First-principles data

| compound | symmetry | theory | directional harmonic mean hole mass ⟨1/m_h*⟩⁻¹ [m₀] |
|---|---|---|---|
| GaAlSe3 | Cmc21 | rev-vdW-DF2 | 0.492 |